Calculated properties

1. PbCd3S4 (No. 221): MACE-MPA-0 (machine-learned potential) bulk modulus K 62 GPa
2. BaRbSb (No. 194): GAM bulk modulus K 17 GPa
3. Zn2Ge3O8 (C2/m): rigid-ion Morse (force field) bulk modulus K 165 GPa
4. Pb2SnS2Te (P-3m1): DFT (PBEsol) bulk modulus K 54 GPa
5. Sb2GaN2As (No. 156): HSE06 hybrid DFT bulk modulus K 83 GPa
6. Cu2CaSiS2Se2 (No. 42): PET-OMAD-S (machine-learned potential) bulk modulus K 62 GPa
7. ZnCa3N2O (No. 123): DFT (PBEsol) bulk modulus K 95 GPa
8. ZnPd2Mo (No. 139): MACE-MPA-0 (machine-learned potential) bulk modulus K 163 GPa
9. HfSiC2 (No. 31): DFT (PBEsol) bulk modulus K 213 GPa
10. BiIn2Se (No. 166): r2SCAN meta-GGA bulk modulus K 51 GPa
11. Sn3ZrSe8 (No. 10): r2SCAN+rVV10 bulk modulus K 31 GPa
12. AlGaO3 (No. 161): PET-OMAD-S (machine-learned potential) bulk modulus K 224 GPa
13. HfSnO3 (No. 160): DFT (PBEsol) bulk modulus K 129 GPa
14. RhLu2MgO6 (No. 148): DFT (PBEsol) bulk modulus K 120 GPa
15. Cd3Mg2S3Te2 (No. 160): DFT (PBEsol) bulk modulus K 49 GPa
16. Zn2InMg (No. 65): DFT (PBEsol) bulk modulus K 56 GPa
17. Al2NP (No. 26): PET-OMAD-S (machine-learned potential) bulk modulus K 124 GPa
18. Ta2NbAl9 (Fmmm): MACE-MPA-0 (machine-learned potential) bulk modulus K 161 GPa
19. AuCuGa2Se4 (I-42m): DFT (PBEsol) bulk modulus K 68 GPa
20. SnGa2ZnN4 (No. 82): MACE-MPA-0+D3(BJ) (machine-learned potential) bulk modulus K 156 GPa
21. Ca2MgSe3 (P-3m1): DFT (PBEsol) bulk modulus K 56 GPa
22. ZnRuCa (No. 74): PET-OMAD-S (machine-learned potential) bulk modulus K 100 GPa
23. AlAg2Pd2 (No. 139): PET-OMat-S (machine-learned potential) bulk modulus K 116 GPa
24. CaSn2Te3 (P-3m1): DFT (PBEsol) bulk modulus K 44 GPa